DFT results

crystal; symmetry; theory; result
AgCuZnGeTe4; I-4; r2SCAN+rVV10; states at Fermi level with spin-orbit coupling 0.05 per eV per atom
WIr; P4/mmm; r2SCAN meta-GGA; "states at Fermi level with spin-orbit coupling 0.42 per eV per atom; cohesive energy with spin-orbit coupling 7.28 eV/atom"
BaRh₂Sn; R-3m; r2SCAN meta-GGA; states at Fermi level with spin-orbit coupling 0.71 per eV per atom
La5Ge2Te; I4/mcm; r2SCAN meta-GGA; states at Fermi level with spin-orbit coupling 0.71 per eV per atom
PdPtAl; P63/mmc; r2SCAN meta-GGA; states at Fermi level with spin-orbit coupling 0.23 per eV per atom
Y₂Zn₂Sn; P4/mbm; r2SCAN meta-GGA; states at Fermi level with spin-orbit coupling 0.31 per eV per atom
CaIrZnSn; C2/m; r2SCAN meta-GGA; states at Fermi level with spin-orbit coupling 0.47 per eV per atom
Ba₄Bi₃NiO₁₂; Im-3m; r2SCAN+U; states at Fermi level with spin-orbit coupling 0.08 per eV per atom